Calculated properties

Crystal; Method; Remark; dTS(Zr-C), breaking bond [Å]; Magnitude of the imaginary frequency at the transition state in the rigid-slab approximation [cm⁻¹]; net Bader charge of the adsorbate at the transition state [e]; Zero-point energy contribution to the forward activation barrier [eV]
the reaction Zr(cyclo[C(CH2)CHCHCHCH])(CH3O)(MeCp)(CH3)* → Zr(CH3O)(MeCp)(CH3)* + cyclo[C(CH2)CHCHCHCH]* on Al-terminated D023-ZrAl3(110); rev-vdW-DF2; the saddle is mainly another motion than the bond's breaking; 2.45; 58; -1.54; -0.05